Calculated properties

When a substitutional Sn impurity at the Al site (Sn_Al) in AlCsO2 [Fd-3m] (1 out of 8) is calculated with DFT (PBE), the total spin magnetic moment of the cell is 1 μB and the highest spin moment of any atom is 0.229 μB. When a neutral Zr vacancy in zinc-blende ZrC [F-43m] (32-atom cell) is calculated with DFT (PBE) (remark: doubtful: the moment doesn't fit the electron count, so bands are partly filled on this k-mesh), the total spin magnetic moment of the cell is 2.109 μB and the highest spin moment of any atom is 0.152 μB. We ran DFT (PBE) on a neutral O interstitial (O_i) in Ni (27 atoms per supercell) (remark: doubtful) and found that its total spin magnetic moment of the cell is 17.7 μB. We ran PBE+D3(BJ) on a neutral vacant Zr site (Va_Zr) in ZrHfS4 [P-3m1] (24 atoms per supercell) (remark: doubtful: the moment doesn't fit the electron count, so bands are partly filled on this k-mesh) and found that its total spin magnetic moment of the cell is 0.557 μB and its highest spin moment of any atom is 0.071 μB. We ran PW91 on a substitutional Cl impurity at the O site (Cl_O) in thenardite (Na2SO4) [Fddd] (1 out of 16) and found that its total spin magnetic moment of the cell is 1 μB and its highest spin moment of any atom is 0.239 μB. We ran DFT (PBE) on In substituting for Sn in Ba2SnO4 [Pbam] (1 in 4) (remark: doubtful: the moment doesn't fit the electron count, so bands are partly filled on this k-mesh) and found that its total spin magnetic moment of the cell is 0.775 μB and its highest spin moment of any atom is 0.094 μB. When a substitutional B impurity at the Si site (B_Si) in Ge2SiN4 [I-42d] (1 out of 4) is calculated with revPBE, the total spin magnetic moment of the cell is 1 μB and the highest spin moment of any atom is 0.047 μB. We ran DFT (LDA) on a substitutional vanadium impurity at the Sn site (next to 3 S and 3 Se) in Sn2S3Se [P3m1] (1 out of 8) (remark: doubtful) and found that its total spin magnetic moment of the cell is 0.000 μB and its highest spin moment of any atom is 0.000 μB. When Mo substituting for Nb in Li2TaNbO6 [R3] (1 in 4) is calculated with DFT (PBEsol) (remark: doubtful), the total spin magnetic moment of the cell is 0.998 μB and the highest spin moment of any atom is 0.679 μB. When Sb substituting for S (site 4 of 4) in 8H-ZnS [P63mc] (1 in 24) is calculated with DFT (PBE) (remark: doubtful: the moment doesn't fit the electron count, so bands are partly filled on this k-mesh), the total spin magnetic moment of the cell is 0.749 μB and the highest spin moment of any atom is 0.338 μB. We ran DFT (PBEsol) on a substitutional Zn impurity at the Al site (Zn_Al) in delafossite AlCuO2 [R-3m] (+0.8% (0001) epitaxial strain, dopant fraction 1/7) (remark: doubtful) and found that its total spin magnetic moment of the cell is 1 μB. We ran hybrid DFT (HSE06) on a neutral In-on-As antisite (In_As) in Ga2In2P3As [R3m] (32 atoms per supercell) (remark: doubtful) and found that its total spin magnetic moment of the cell is 0.492 μB and its highest spin moment of any atom is 0.091 μB.